{"compound": "tungsten silicide (WSi2)", "space_group": "#139", "system": "C11b crystal, shear plane (013), shear direction [100], cell otherwise free to relax", "method": "r²SCAN", "energy increase ΔE relative to the unsheared crystal at 19% shear strain [meV/atom]": 288.8, "energy increase ΔE relative to the unsheared crystal at 21% shear strain [meV/atom]": 337.3, "energy increase ΔE relative to the unsheared crystal at 24.5% shear strain [meV/atom]": 410.1}
{"compound": "gallium oxide (Ga2O3)", "space_group": "#12", "system": "β-Ga2O3 structure, b < c < a, β = 104°, (100)[010] shear, other stress components relaxed", "method": "r²SCAN", "remark": "past the first instability in r2SCAN", "energy increase ΔE relative to the unsheared crystal at 15.8% shear strain [meV/atom]": 81.2}
{"compound": "TaN", "space_group": "P-6m2", "system": "WC-type structure, in uniaxial strain normal to (0001), lateral lattice held", "method": "r²SCAN", "remark": "past the first instability in r2SCAN", "deformation energy ΔE at 15% strain in tension [meV/atom]": 495.4, "deformation energy ΔE at 18% strain in tension [meV/atom]": 678.5, "deformation energy ΔE at 21% strain in tension [meV/atom]": 878.8, "deformation energy ΔE at 24% strain in tension [meV/atom]": 1092.6, "deformation energy ΔE at 27% strain in tension [meV/atom]": 1316.7, "deformation energy ΔE at 30% strain in tension [meV/atom]": 1547.9}
{"compound": "gallium nitride (GaN)", "space_group": "#186", "system": "wurtzite phase, strained uniaxially along the (10-10) normal, zero transverse strain", "method": "r²SCAN", "deformation energy ΔE at 1.2% strain in tension [meV/atom]": 1.7, "deformation energy ΔE at 3% strain in tension [meV/atom]": 11.0, "deformation energy ΔE at 6% strain in tension [meV/atom]": 42.7, "deformation energy ΔE at 9% strain in tension [meV/atom]": 92.4, "deformation energy ΔE at 12% strain in tension [meV/atom]": 156.8, "deformation energy ΔE at 15% strain in tension [meV/atom]": 231.8}
{"compound": "AlN", "space_group": "P63mc", "system": "wurtzite structure, in compression along [0001], other stresses relaxed", "method": "r²SCAN", "strain energy at 9% compressive strain [meV/atom]": 71.8, "strain energy at 9.5% compressive strain [meV/atom]": 77.9, "strain energy at 10% compressive strain [meV/atom]": 83.9}
{"compound": "RuAl intermetallic", "space_group": "#221", "system": "sheared along [11-1] on (112), cell otherwise free to relax", "method": "r²SCAN", "remark": "run without spin, though a magnetic state lies lower at the highest stress; past the first instability in r2SCAN", "energy increase ΔE relative to the unsheared crystal at 21% shear strain [meV/atom]": 192.2, "energy increase ΔE relative to the unsheared crystal at 24.5% shear strain [meV/atom]": 253.8, "energy increase ΔE relative to the unsheared crystal at 26.5% shear strain [meV/atom]": 288.9, "energy increase ΔE relative to the unsheared crystal at 28% shear strain [meV/atom]": 316.6, "energy increase ΔE relative to the unsheared crystal at 31.5% shear strain [meV/atom]": 378.3}
{"compound": "barium titanium oxide (BaTiO3)", "space_group": "#99", "system": "tetragonal perovskite structure, in tension along [100], other stresses relaxed", "method": "r²SCAN", "remark": "in r2SCAN the structure is unstable, or nearly so, even before it's strained", "deformation energy ΔE at 1% strain in tension [meV/atom]": 0.9, "deformation energy ΔE at 2.5% strain in tension [meV/atom]": 5.3, "deformation energy ΔE at 5% strain in tension [meV/atom]": 19.8, "deformation energy ΔE at 7.5% strain in tension [meV/atom]": 41.7, "deformation energy ΔE at 10% strain in tension [meV/atom]": 69.3, "deformation energy ΔE at 12.5% strain in tension [meV/atom]": 101.3}
{"compound": "Al3Sc", "space_group": "Pm-3m", "system": "L12 structure, in shear on (111) along [11-2], other stresses relaxed", "method": "r²SCAN", "energy increase ΔE relative to the unsheared crystal at 1.4% shear strain [meV/atom]": 0.9, "energy increase ΔE relative to the unsheared crystal at 3.5% shear strain [meV/atom]": 5.3, "energy increase ΔE relative to the unsheared crystal at 7% shear strain [meV/atom]": 20.1, "energy increase ΔE relative to the unsheared crystal at 10.5% shear strain [meV/atom]": 41.5, "energy increase ΔE relative to the unsheared crystal at 14% shear strain [meV/atom]": 65.7, "energy increase ΔE relative to the unsheared crystal at 17.5% shear strain [meV/atom]": 91.0}
{"compound": "Si", "space_group": "Fd-3m", "system": "ordered alloy with Sn on 1 of 16 Si sites, neutral Si15Sn cell of symmetry F-43m, in tension along [111], other stresses relaxed", "method": "r²SCAN", "deformation energy ΔE at 1% strain in tension [meV/atom]": 1.2, "deformation energy ΔE at 2.5% strain in tension [meV/atom]": 7.2, "deformation energy ΔE at 5% strain in tension [meV/atom]": 27.9, "deformation energy ΔE at 7.5% strain in tension [meV/atom]": 60.7, "deformation energy ΔE at 10% strain in tension [meV/atom]": 104.0, "deformation energy ΔE at 12.5% strain in tension [meV/atom]": 155.6}
{"compound": "indium phosphide (InP)", "space_group": "#216", "system": "sheared along [1-10] on (111), cell otherwise free to relax", "method": "r²SCAN", "energy increase ΔE relative to the unsheared crystal at 21% shear strain [meV/atom]": 87.4, "energy increase ΔE relative to the unsheared crystal at 24.5% shear strain [meV/atom]": 115.5, "energy increase ΔE relative to the unsheared crystal at 28% shear strain [meV/atom]": 145.8, "energy increase ΔE relative to the unsheared crystal at 31.5% shear strain [meV/atom]": 177.7, "energy increase ΔE relative to the unsheared crystal at 35% shear strain [meV/atom]": 210.0, "energy increase ΔE relative to the unsheared crystal at 38.5% shear strain [meV/atom]": 240.9}
{"compound": "SiC", "space_group": "P63mc", "system": "4H polytype, in compression along [0001], other stresses relaxed", "method": "r²SCAN", "strain energy at 12% compressive strain [meV/atom]": 293.9, "strain energy at 14% compressive strain [meV/atom]": 400.9, "strain energy at 16% compressive strain [meV/atom]": 521.1, "strain energy at 18% compressive strain [meV/atom]": 650.6, "strain energy at 20% compressive strain [meV/atom]": 785.5, "strain energy at 21% compressive strain [meV/atom]": 854.0}
{"compound": "cobalt silicide (CoSi2)", "space_group": "#225", "system": "fluorite-type structure, in uniaxial strain normal to (111), lateral lattice held", "method": "r²SCAN", "deformation energy ΔE at 12% strain in tension [meV/atom]": 130.2, "deformation energy ΔE at 15% strain in tension [meV/atom]": 183.3, "deformation energy ΔE at 18% strain in tension [meV/atom]": 246.3, "deformation energy ΔE at 21% strain in tension [meV/atom]": 318.2, "deformation energy ΔE at 24% strain in tension [meV/atom]": 397.2}
{"compound": "NiAl intermetallic", "space_group": "#221", "system": "biaxial tension, εxx = εyy, σzz = 0, z ⊥ (100)", "method": "r²SCAN", "remark": "past the first instability in r2SCAN", "elastic strain energy per atom under a biaxial strain of 8% [meV/atom]": 92.8, "elastic strain energy per atom under a biaxial strain of 10% [meV/atom]": 144.2, "elastic strain energy per atom under a biaxial strain of 12% [meV/atom]": 205.9, "elastic strain energy per atom under a biaxial strain of 14% [meV/atom]": 277.3, "elastic strain energy per atom under a biaxial strain of 16% [meV/atom]": 357.2, "elastic strain energy per atom under a biaxial strain of 18% [meV/atom]": 443.6}
{"compound": "Si3N4", "space_group": "#176", "system": "β-Si3N4 structure, uniaxial compression along [2-1-10], all other stress components relaxed", "method": "r²SCAN", "remark": "the structure may change to another form before the highest stress", "strain energy at 25.5% compressive strain [meV/atom]": 591.2}
{"compound": "C", "space_group": "#227", "system": "biaxial tension, εxx = εyy, σzz = 0, z ⊥ (100)", "method": "r²SCAN", "elastic strain energy per atom under a biaxial strain of 0.8% [meV/atom]": 2.6, "elastic strain energy per atom under a biaxial strain of 2% [meV/atom]": 16.1, "elastic strain energy per atom under a biaxial strain of 4% [meV/atom]": 62.3, "elastic strain energy per atom under a biaxial strain of 6% [meV/atom]": 135.0, "elastic strain energy per atom under a biaxial strain of 8% [meV/atom]": 230.7, "elastic strain energy per atom under a biaxial strain of 10% [meV/atom]": 346.6}
{"compound": "TiSi2", "space_group": "Fddd", "system": "C54 structure, axes b < a < c, in shear on (001) along [110], other stresses relaxed", "method": "r²SCAN", "energy increase ΔE relative to the unsheared crystal at 1.4% shear strain [meV/atom]": 0.7, "energy increase ΔE relative to the unsheared crystal at 3.5% shear strain [meV/atom]": 4.6, "energy increase ΔE relative to the unsheared crystal at 7% shear strain [meV/atom]": 18.7, "energy increase ΔE relative to the unsheared crystal at 10.5% shear strain [meV/atom]": 42.4, "energy increase ΔE relative to the unsheared crystal at 14% shear strain [meV/atom]": 75.3, "energy increase ΔE relative to the unsheared crystal at 17.5% shear strain [meV/atom]": 116.4}
{"compound": "Ge", "space_group": "#227", "system": "ordered alloy formed by replacing 1 out of every 16 Ge atoms with B, charge-neutral Ge15B cell with F-43m symmetry, under [111] uniaxial tensile stress, remaining stresses zero", "method": "r²SCAN", "deformation energy ΔE at 14.4% strain in tension [meV/atom]": 164.3, "deformation energy ΔE at 15% strain in tension [meV/atom]": 175.7, "deformation energy ΔE at 15.6% strain in tension [meV/atom]": 187.3, "deformation energy ΔE at 16.2% strain in tension [meV/atom]": 199.2, "deformation energy ΔE at 17.5% strain in tension [meV/atom]": 222.4}
{"compound": "gallium arsenide (GaAs)", "space_group": "#216", "system": "ordered alloy formed by replacing 1 out of every 8 As atoms with S, charge-neutral Ga8As7S cell with F-43m symmetry, under [111] uniaxial tensile stress, remaining stresses zero", "method": "r²SCAN", "deformation energy ΔE at 11.9% strain in tension [meV/atom]": 88.9, "deformation energy ΔE at 12.5% strain in tension [meV/atom]": 97.1, "deformation energy ΔE at 15% strain in tension [meV/atom]": 127.9}
{"compound": "Ta", "space_group": "#229", "system": "tensile axis ∥ [221], all other σij = 0", "method": "r²SCAN", "deformation energy ΔE at 1% strain in tension [meV/atom]": 1.0, "deformation energy ΔE at 2.5% strain in tension [meV/atom]": 6.6, "deformation energy ΔE at 5% strain in tension [meV/atom]": 25.9, "deformation energy ΔE at 7.5% strain in tension [meV/atom]": 54.4, "deformation energy ΔE at 10% strain in tension [meV/atom]": 86.9, "deformation energy ΔE at 12.5% strain in tension [meV/atom]": 124.5}
{"compound": "Ru", "space_group": "P63/mmc", "system": "in uniaxial strain normal to (10-10), lateral lattice held", "method": "r²SCAN", "remark": "past the first instability in r2SCAN", "deformation energy ΔE at 15% strain in tension [meV/atom]": 379.4, "deformation energy ΔE at 18% strain in tension [meV/atom]": 501.8, "deformation energy ΔE at 19.4% strain in tension [meV/atom]": 561.6, "deformation energy ΔE at 21% strain in tension [meV/atom]": 626.4, "deformation energy ΔE at 24% strain in tension [meV/atom]": 749.0}
{"compound": "titanium nitride (TiN)", "space_group": "#225", "system": "uniaxial deformation normal to the (100) planes, Poisson effect suppressed", "method": "r²SCAN", "remark": "past the first instability in r2SCAN", "deformation energy ΔE at 9% strain in tension [meV/atom]": 105.8, "deformation energy ΔE at 12% strain in tension [meV/atom]": 167.8, "deformation energy ΔE at 15% strain in tension [meV/atom]": 233.8, "deformation energy ΔE at 18% strain in tension [meV/atom]": 300.2, "deformation energy ΔE at 21% strain in tension [meV/atom]": 364.8}
{"compound": "Pt", "space_group": "#225", "system": "tensile axis ∥ [110], all other σij = 0", "method": "r²SCAN", "remark": "a lower, probably false magnetic state was set aside", "deformation energy ΔE at 5% strain in tension [meV/atom]": 6.4}
{"compound": "SiO2", "space_group": "#152", "system": "alpha-quartz lattice, isotropic in-plane tensile strain on (0001), stress-free in the perpendicular direction", "method": "r²SCAN", "elastic strain energy per atom under a biaxial strain of 26% [meV/atom]": 589.0, "elastic strain energy per atom under a biaxial strain of 28% [meV/atom]": 686.9, "elastic strain energy per atom under a biaxial strain of 30% [meV/atom]": 794.1, "elastic strain energy per atom under a biaxial strain of 32% [meV/atom]": 910.7}
{"compound": "niobium nitride (NbN)", "space_group": "#225", "system": "sheared along [110] on (001), cell otherwise free to relax", "method": "r²SCAN", "remark": "in r2SCAN the structure is unstable, or nearly so, even before it's strained", "energy increase ΔE relative to the unsheared crystal at 1.4% shear strain [meV/atom]": 0.4, "energy increase ΔE relative to the unsheared crystal at 3.5% shear strain [meV/atom]": 2.8, "energy increase ΔE relative to the unsheared crystal at 7% shear strain [meV/atom]": 12.2, "energy increase ΔE relative to the unsheared crystal at 10.5% shear strain [meV/atom]": 28.4, "energy increase ΔE relative to the unsheared crystal at 14% shear strain [meV/atom]": 49.7, "energy increase ΔE relative to the unsheared crystal at 15.8% shear strain [meV/atom]": 61.2}